DFT results

Crystal  Symmetry  Case  Method  Remark  Result
β-Si₃N₄  -  Mg dopant on a Si site paired with the O interstitial  PBE0  Mg_Si–O_i(0) can rearrange into a lower defect; Mg_Si–O_i can rearrange into a lower defect  acceptor ionization energy (0/-) 1.24 eV
γ-SrRh₂As₂(101) surface  -  As termination above Rh  r²SCAN  -  WF 4.25 eV
ordered ZnSn₀.₅Ge₀.₅N₂(110) surface  Pmn2₁  Sn termination above N, from the bulk band edges  r²SCAN  -  ionization potential (IP) 5.12 eV
monoclinic As₂Te₃  -  As–Te exchange defect, charge: 0  r²SCAN+rVV10  -  close anti-site pair energy 0.59 eV
Ti₂Pd₂AlSb  I4̄2d  Ti vacancy  r²SCAN with HSE06 band edges  further charges may be stable  transition level ε(3-/4-) measured from the VBM 0.75 eV; transition level ε(3-/4-) measured down from the CBM 0.11 eV
SrGa2O4  P21/c  (001) surface, ending in 3 O over O, from the bulk band edges  r²SCAN  -  electron affinity (EA) 2.88 eV
C₁₂H₁₂CdN₁₂(101) surface  P1̄  half a layer of N termination above C, half a layer of N and C, from the bulk band edges  HSE06  -  electron affinity (EA) 1.46 eV
4H-SiC  -  Cl dopant on a C site paired with interstitial C  HSE06  Cl_C–C_i(0) has rearranged away from the named sites  binding energy (neutral defects, positive means attraction) 3.95 eV
HoPdBi  F-43m  (100) surface, ending in Pd over HoBi and, on the other side, ending in HoBi over Pd  r²SCAN  -  averaged surface energy E_surf 1.11 J/m^2; mean tensile surface stress τ (in-plane average) 0.7 N/m
cubic ZrOS  -  Fe dopant on a Zr site  r²SCAN with HSE06 band edges  -  zero-phonon line for hole capture in charge state -2 2.38 eV; relaxation energy for hole capture in charge state -2 0.40 eV; average phonon energy ⟨ħω⟩ for hole trapping at a defect of charge -2 50 meV; lower-bound Huang-Rhys factor for capture of a hole by the defect with charge -2 8.0; classical activation energy for non-radiative capture of a hole by the defect with charge -2 2.43 eV; photoluminescence peak energy for radiative recombination of a valence-band hole with the defect in charge state -2 1.98 eV
V₂Se(100) surface  C2/m  Se termination above V  r²SCAN  -  azimuthally averaged tensile surface stress -0.4 N/m
Ca₂YTaO₆  P2₁/c  -  r²SCAN  -  cell volume per atom 13.1 Å3/atom
U₂PtC₂  I4/mmm  -  r²SCAN  -  shortest Pt–C distance 2.11 Å; shortest U–C distance 2.31 Å
C₂₂H₈F₈  P1̄  F vacancy, most favourable growth environment for this defect, position 2i, (x, y, z) = (0.49, 0.99, 0.35)  r²SCAN+rVV10 with HSE06 band edges  -  formation energy in the 0 charge state with the Fermi level at the valence band maximum 1.81 eV; formation energy in the -1 charge state with the Fermi level at the valence band maximum 3.42 eV
Y4TiO4Se4  C2/m  (20-1) surface, ending in Se over Y  r²SCAN  -  position of filled surface states above the valence band edge 0.40 eV; azimuthally averaged tensile surface stress 0.0 N/m
KNd₂CuS₄(001) surface  Cmcm  S termination above Nd, from the bulk band edges  HSE06  4f levels left out  ionization potential (IP) 5.69 eV
Na₂LiGaAs₂(110) surface  Cmce  Na termination above As and Li, from the bulk band edges  HSE06  -  ionization potential (IP) 4.28 eV
SrSc₂(SeO₃)₄  P1̄  Sc antisite on the Sr site  HSE06  -  transition level ε(+/-) measured from the VBM 3.26 eV; transition level ε(+/-) measured down from the CBM 2.37 eV
SnGe₄O₉(100) surface  C2  O termination above Ge (out of GeO), O (out of GeO) and O, from the bulk band edges  r²SCAN  -  ionization potential (IP) 7.66 eV
Sr₂V₀.₅Cr₀.₅O₄  I4/mmm  random-alloy phase  r²SCAN+U  -  site-averaged size of the atomic-sphere spin moment on chromium 2.18 Bohr magnetons; site-averaged size of the atomic-sphere spin moment on vanadium 0.16 Bohr magnetons
R-Nb₂O₅  -  O vacancy, most favourable growth environment for this defect, position 4i, (x, y, z) = (0.15, 0, 0.51)  r²SCAN with HSE06 band edges  further charges may be stable  formation energy with the Fermi level at midgap -1.31 eV
ZrCo₃B₂  R3̄m  neutral Co vacancy, 18h site at (0.17, 0.83, 0.53), Co-rich conditions  r²SCAN  -  formation energy without structural relaxation 2.54 eV; total moment difference (final − initial) 0.0 Bohr magnetons
Rb₂K₂OI₂  I4/mmm  I antisite on the O site  HSE06  further charges may be stable  transition level ε(+/0) measured from the VBM 2.30 eV; donor ionization energy (+/0) 0.14 eV
2H β-GaSe  -  Cl dopant on a Se site  HSE06  -  transition level ε(+/-) measured from the VBM 1.32 eV; transition level ε(+/-) measured down from the CBM 0.56 eV